Computed values

the study of a defect (r2SCAN+rVV10, against HSE06's band edges, with one trapped carrier's self-interaction removed) gives Ga on Ge's site in Ge2SiSe6 (C2/c) a defect's formation energy in mid-gap, under the growth that favours it of 0.12 eV.
the study of a defect (r2SCAN, against HSE06's band edges) predicts that interstitial O in Ag2AlBS4 (I-4) has a defect's formation energy in mid-gap, under the growth that favours it of 2.34 eV and an interstitial's formation energy in mid-gap, from its element of -1.22 eV.
the study of a defect (r2SCAN, against HSE06's band edges) predicts that Mn on Y's site in YSc3O6 (Ia-3) has a defect's formation energy in mid-gap, under the growth that favours it of 0.39 eV.
the study of a defect (r2SCAN, against HSE06's band edges) gives a Znᵢ center in sillenite-type Bi₁₂GeO₂₀ a defect's formation energy in mid-gap, under the growth that favours it of 1.56 eV and an interstitial's formation energy in mid-gap, from its element of 0.46 eV.
the study of a defect (r2SCAN, against HSE06's band edges) predicts that a Cuᵢ center in hexagonal Dy₂O₃ has a defect's formation energy in mid-gap, under the growth that favours it of 3.48 eV and an interstitial's formation energy in mid-gap, from its element of 3.48 eV.
the study of a defect (r2SCAN+rVV10, against HSE06's band edges) predicts that a Hᵢ center in AcOCl (P4/nmm) has a defect's formation energy in mid-gap, under the growth that favours it of 1.18 eV.
the study of a defect (r2SCAN+rVV10, against HSE06's band edges) predicts that a Li(Zn) center in HgZn₃Se₄ (Pmn2₁) has a defect's formation energy in mid-gap, under the growth that favours it of 0.06 eV.
the study of a defect (r2SCAN+rVV10, against HSE06's band edges) gives Sn on Te's site in ZnTe (P6422) a defect's formation energy in mid-gap, under the growth that favours it of 1.52 eV.
the study of a defect (r2SCAN+rVV10, against HSE06's band edges) predicts that Sb on Se's site in ScInSe2 (R-3m) has a defect's formation energy in mid-gap, under the growth that favours it of 0.59 eV.
the study of a defect (r2SCAN, against HSE06's band edges) predicts that interstitial Al in Ag2GeO3 (P212121) has a defect's formation energy in mid-gap, under the growth that favours it of 3.74 eV and an interstitial's formation energy in mid-gap, from its element of -4.17 eV.
the study of a defect (r2SCAN, against HSE06's band edges, with one trapped carrier's self-interaction removed) gives Mg on Ca's site in BaCa2O3 (P-3m1) a defect's formation energy in mid-gap, under the growth that favours it of 1.07 eV and a defect's formation energy in mid-gap on its cheapest site, under the growth that favours it of 1.07 eV.
the study of a defect (r2SCAN, against HSE06's band edges) gives an Agᵢ center in Cu₂GeO₃ (Cc) a defect's formation energy in mid-gap, under the growth that favours it of 1.67 eV and an interstitial's formation energy in mid-gap, from its element of 1.67 eV.
the study of a defect (r2SCAN, against HSE06's band edges, with one trapped carrier's self-interaction removed) predicts that Na on Y's site in LaYO2(O2) (Cm) has a defect's formation energy in mid-gap, under the growth that favours it of -1.22 eV.
the study of a defect (r2SCAN, against HSE06's band edges) predicts that an Al(P) center in MgP₂ (Pna2₁) has a defect's formation energy in mid-gap, under the growth that favours it of 3.07 eV and a defect's formation energy in mid-gap on its cheapest site, under the growth that favours it of 3.07 eV.
the study of a defect (r2SCAN+rVV10, against HSE06's band edges) predicts that a Sr(Ga) center in Ga₇Te₁₀ (R32) has a defect's formation energy in mid-gap, under the growth that favours it of 0.93 eV.
the study of a defect (r2SCAN+rVV10, against HSE06's band edges) gives interstitial Ag in MgHgTe2 (R3m) a defect's formation energy in mid-gap, under the growth that favours it of 0.37 eV and an interstitial's formation energy in mid-gap, from its element of 0.37 eV.
the study of a defect (r2SCAN, against HSE06's band edges) predicts that Rh on Ta's site in LiTa3O8 (P21/c) has a defect's formation energy in mid-gap, under the growth that favours it of 1.40 eV.
the study of a defect (r2SCAN, against HSE06's band edges, with one trapped carrier's self-interaction removed) predicts that a Ga(Ge) center in olivine-type Mg₂GeS₄ has a defect's formation energy in mid-gap, under the growth that favours it of 0.12 eV and a defect's formation energy in mid-gap on its cheapest site, under the growth that favours it of 0.12 eV.
the study of a defect (r2SCAN, against HSE06's band edges) predicts that an Auᵢ center in Sr₄Ti₃O₁₀ (I4/mmm) has a defect's formation energy in mid-gap, under the growth that favours it of 4.14 eV and an interstitial's formation energy in mid-gap, from its element of 4.14 eV.
the study of a defect (r2SCAN, against HSE06's band edges) predicts that a Cd(Bi) center in Bi₂₄V₂O₄₁ (P222) has a defect's formation energy in mid-gap, under the growth that favours it of 0.00 eV.
the study of a defect (r2SCAN+rVV10, against HSE06's band edges) gives Pd on Ag's site in Ag3Sn2Ge3P6 (I-43m) a defect's formation energy in mid-gap, under the growth that favours it of 0.25 eV.
the study of a defect (r2SCAN, against HSE06's band edges) predicts that interstitial Ag in Hf3GeO8 (I-42m) has a defect's formation energy in mid-gap, under the growth that favours it of 5.70 eV and an interstitial's formation energy in mid-gap, from its element of 5.70 eV.
the study of a defect (r2SCAN, against HSE06's band edges) gives a Mgᵢ center in Ag₂InBSe₄ (I-4) a defect's formation energy in mid-gap, under the growth that favours it of 2.74 eV and an interstitial's formation energy in mid-gap, from its element of -0.10 eV.
the study of a defect (r2SCAN, against HSE06's band edges) gives Na on Zn's site in LiNbO3-type ZnTiO3 (R3c) a defect's formation energy in mid-gap, under the growth that favours it of 0.17 eV.